Computed values

r2SCAN predicts that B_N in trigonal MoN (P3m1) (1 out of 18) has a density of states within about 0.4 eV of the Fermi level of 0.509 states/eV per atom. GW (G0W0 from r²SCAN) predicts that rhombohedral Pb₄SSeTe₂ (R3̄m) has a calculated widest gap near the Fermi level of 0.813 eV and a calculated gap between filled and empty levels of 0.813 eV. MACE-MPA-0 (machine-learned potential) gives Te_As (site 3 of 7) in monoclinic In₆GaAs₇ (Cm) (1 out of 21) a substitution energy of 0.1 eV. r²SCAN+D3(BJ) predicts that a (1 0 0)-oriented epsilon1-Cu₃Ge surface (Pmmn) (t_film = 10.4 Å) has a density of states within about 0.2 eV of the Fermi level of 0.336 states/eV per atom. r2SCAN gives V_Mg⁰ (site 1 of 5) in tetragonal Mg₁₂In₃Bi (P4/mmm) (32-site supercell) a mean outward shift of the defect site's first shell of neighbours of -0.046 Å and a largest shift of a host atom of 0.075 Å. PBEsol gives Niᵢ⁰ in tetragonal Sr₂Pt₄NiGa₃ (P4̄m2) (30-atom cell, μi = μi(pure element)) a formation energy of 1.4 eV. HSE06 gives a (0 1 0)-oriented orthorhombic InBi surface (Pmmn) (t_film = 16.9 Å) a density of states within about 0.2 eV of the Fermi level of 0.398 states/eV per atom. r²SCAN+D3(BJ) gives a sheet of Hf2SeTe3 (Pm) (1 layer) an ionization energy of 4.9 eV. r2SCAN gives tetragonal MgLaPd₂Al (P4/nmm) a volume of 21 Å³/atom. r2SCAN predicts that Bi_Hg in rhombohedral K₂HgGeI₆ (R3) (1 out of 4) has a net spin moment of the cell of 1 μB and a largest spin moment on one atom of 0.401 μB. PBEsol gives tetragonal V₆Ga₂C (I4/mmm) (remark: doubtful: the average over energy may be far from the value at the Fermi level itself, and can even change the other way) a density of states within about 0.4 eV of the Fermi level of 0.769 states/eV per atom. HISS predicts that HfTi2N3 (P-1) has a density of states within about 0.4 eV of the Fermi level of 0.324 states/eV per atom.